Measurements on BeO (P63mc) find an exciton binding energy of 0.175 eV (wurtzite) and a refractive index of 1.72 (hexagonal, at 589 nm). HSE06+BSE gives wurtzite BeO [P6_3mc] an exciton binding energy (lowest direct state) of 0.862 eV, an E_opt (first bright exciton) of 8.671 eV, a strong optical absorption onset E_onset at 10 μm⁻¹ of 8.467 eV, a power reflection coefficient at 589 nm of 7.244 %, a RI at 589 nm of 1.736 and a RI at 193 nm of 1.930. r2SCAN gives ordered Ge0.5Sn0.5Se0.125S0.125Te0.75 [I4mm] (remark: doubtful: the cell and its end members may not have kept one structure) an energy of mixing ΔE_mix (reference states: Ge2Sn2STe3 and Ge2Sn2SeTe3, both in space group P4mm) of 0.429 meV atom⁻¹. MACE-MPA-0 (machine-learned potential) gives ordered Ta0.25Nb1.75C [Cm] (close dopant pair) (remark: doubtful: the cells may differ in a second way, such as a distortion that only some of them made, so their differences needn't come from the stated change) a pair interaction energy (negative = attractive) of -0.071 eV. r2SCAN predicts that the Mg4Au3Ga (110) surface [P4/mmm] (slab thickness = 11.6 Å) has a work function φ of 4.1 eV. HSE06 gives Be3ZnTeS3 [R3m] a directional harmonic mean hole mass ⟨1/mh*⟩⁻¹ of 0.403 m0, a highest phonon frequency at q = 0 for the cell used in the calculation of 616.3 cm⁻¹ and an energy of mixing ΔE_mix (reference states: Be3ZnTe4 and Be3ZnS4, both in space group P-43m) of 78.93 meV atom⁻¹. r²SCAN+rVV10 gives TaCo2Al5 [I4/mmm] an average volume per atom of 13 Å³ per atom. PET-OMat-S (machine-learned potential) gives Sc5RhIn4 [P4/mmm] a bulk elastic modulus of 73 GPa. HSE06 gives the point defect Si(Ga) (next to 3 As and 1 P) in ordered In0.625Ga0.375P0.125As0.875 [Pmm2] (1 in every 6 substituted) (remark: doubtful: it includes the strain energy of another functional's geometry) an energy of substitution of 1.6 eV. rVV10 predicts that a neutral S vacancy (site 6 of 8) in WMo2VS8 [P3m1] (36-atom cell) has an avg. 1NN radial relaxation around the defect (+ outward, − inward) of -0.008 Å and a largest host-atom relaxation distance of 0.088 Å. r2SCAN gives Rh6CuNiAl4 [I4/mmm] a ρ_calc of 9.012 g/cc, an average nearest-neighbour interatomic distance of 2.547 Å, a lattice parameter along the a axis of 4.198 Å, a c of 17.72 Å, an average distance from Cu to its 14 nearest neighbors of 2.731 Å and an average distance from Ni to its 14 nearest neighbors of 2.734 Å. r2SCAN predicts that Ir3SeSTe4 [Cm] has a D(E) averaged from about 0.4 eV below to about 0.4 eV above EF of 0.193 states/eV per atom and an energy of mixing ΔE_mix (reference states: Ir3Se2Te4 and Ir3S2Te4, both in space group C2/m) of 0.803 meV atom⁻¹. MS1 predicts that the point defect V(Zn) (q = 0) (site 2 of 2) in ScZn2SbO6 [R3] (40-atom simulation cell) has a M_tot per cell of 2 μB and a maximum local spin moment of 0.192 μB. HSE06 predicts that Ta3Mo5 [I4mm] has a D(E) averaged from about 0.4 eV below to about 0.4 eV above EF of 0.436 states/eV per atom. vdW-DF2 gives Zn substituting for In in Ba2InReO6 [Fm-3m] (1 in 4) a D(E) averaged from about 0.4 eV below to about 0.4 eV above EF of 0.360 states/eV per atom, a spin polarization ratio near the Fermi energy of 84.78 %, a M_tot per cell of 6.998 μB and a maximum local spin moment of 1.294 μB. BEEF-vdW predicts that Na2SrSnI6 [R3] has a theoretical width of the largest electronic gap close to EF of 3.071 eV and a theoretical energy gap between occupied and unoccupied states of 3.071 eV. vdW-DF predicts that the Zr2PbC (11-20) surface [P6_3/mmc] (slab thickness = 6.7 Å) (remark: doubtful: it includes the strain energy of another functional's geometry) has a specific surface energy of 1.8 J/m2. PBEsol+SOC predicts that the CrIr (110) surface [P4/mmm] (slab thickness = 5.6 Å) (remark: doubtful) has a theoretical bandgap energy of 0.0 eV. LDA gives V substituting for Zr in rock-salt ZrN [Fm-3m] (12.5% V) a D(E) averaged from about 0.4 eV below to about 0.4 eV above EF of 0.354 states/eV per atom, a spin polarization ratio near the Fermi energy of 1.73 %, a M_tot per cell of 0.885 μB and a maximum local spin moment of 0.845 μB. HSE06 gives the Au3In3Sn2 (110) surface [Pmm2] (slab thickness = 4.8 Å) a theoretical bandgap energy of 0.0 eV. HSE06 gives BaSrNi2O6 [P-6m2] a theoretical bandgap energy of 3.2 eV. r2SCAN gives the point defect Cl(S) in La8P3NS3 [R-3m] (1 in every 6 substituted) a lattice parameter along the a axis of 8.403 Å, a c of 20.26 Å, an average distance from the dopant site to its 6 nearest neighbors of 3.034 Å and a ΔV/V (per-atom volumes) of 0.038 %. HSE06 gives Sc2Te3 [R-3] a ΔHf of -1.5 eV per atom. PET-OMAD-S (machine-learned potential) gives the point defect Be(Cd) in CdCN2 [R-3m] (1 in every 13 substituted) an energy of substitution of -1.2 eV. r²SCAN+SOC predicts that the point defect V(Pd) (q = 0) (next to 2 Bi, 8 Pd and 2 Ti) in TiPd6Bi [P4/mmm] (32-atom simulation cell) has a D(E) averaged from about 0.4 eV below to about 0.4 eV above EF of 0.498 states/eV per atom. r²SCAN0 gives Mo substituting for Ta (site 2 of 2) in SrTa4O11 [P6322] (1 in 8) a theoretical width of the largest electronic gap close to EF of 3.546 eV, a theoretical energy gap between occupied and unoccupied states of 3.546 eV, a M_tot per cell of 1 μB and a maximum local spin moment of 0.622 μB. r2SCAN predicts that CsLiMoO4 [P6_3] (remark: doubtful) has a me* of 5.62 m0. r2SCAN predicts that the (110) surface of TaV4Mo5 [P4/mmm] (8.7 Å film) has a work function φ of 4.6 eV. LDA predicts that the CaMnF6 (010) surface [C2/m] (slab thickness = 11.4 Å) (remark: doubtful: it includes the strain energy of another functional's geometry) has a specific surface energy of 0.7 J/m2. LDA gives MoSn2O6 [P4_2/mnm] a magnetization M of 0.1 μB per atom. BEEF-vdW predicts that Fe6Ga2B [P31m] has a D(E) averaged from about 0.4 eV below to about 0.4 eV above EF of 0.694 states/eV per atom, a spin polarization ratio near the Fermi energy of -46.35 % and a maximum local spin moment of 2.439 μB. HSEsol gives the Pb4SnSe2Te3 (010) surface [Cm] (slab thickness = 8.9 Å) a theoretical bandgap energy of 1.4 eV. PBEsol predicts that the point defect Ti(Nb) (q = 0) (site 2 of 3) in Ti4Nb3 [P2_1/m] (28-atom simulation cell) has a D(E) averaged from about 0.4 eV below to about 0.4 eV above EF of 1.579 states/eV per atom.